Calculated properties

optB86b-vdW on r2SCAN geometries gives vacancy-mediated potassium diffusion in rhodium metal (Fm3̄m, no. 225) (on Rh's site, paired with a vacancy of Rh) (remark: the same calculation in r2SCAN missed its lab check on differences between solutes) an activation energy of diffusion with equilibrium vacancies of 3.10 eV and an activation energy of diffusion at a fixed vacancy concentration of 1.05 eV.

r2SCAN+rVV10 predicts that the etch step (*Si)3SiCl + Br(g) → (*Si)2SiBrCl + *Si• (Br• breaking the Si-Si back bond) on Cl-terminated Si(111) with one Cl per top-layer Si atom (1.15 nm² cell) has a length of the new Si-Br bond in the product of 2.23 Å.

r2SCAN molecular dynamics gives one impact of a neutral 50 eV Ar atom on amorphous SiO₂ bearing F, in a rearranged configuration (incident along the normal, aimed at a point 0.1 Å from the middle of the widest gap between the top atoms, on a line that passes 1.84 Å from F 0.5 Å below the top and 1.56 Å from O 1.2 Å below the top, slab at 0 K, depths below the host's highest atom, negative above it) (remark: one trajectory, not a mean; a learned potential made the glass) a distance from the projectile to its nearest atom (at 539.3 fs) of 2.42 Å.

r2SCAN on HSE06 geometries gives the Nb_Hf-Fᵢ associate in m-hafnia (charge -2, spin 1, about C1 symmetry, nucleus: O with 3 Hf at 2.14 to 2.25 Å and 1 Nb at 2.19 Å, 2.19 Å from the atom with the most spin) (remark: in a test radical the isotropic part was over 25% off the all-electron value) an isotropic ¹⁷O hyperfine coupling a of -2.11 MHz and an axial ¹⁷O hyperfine coupling b (A∥ = a + 2b) of 1.86 MHz.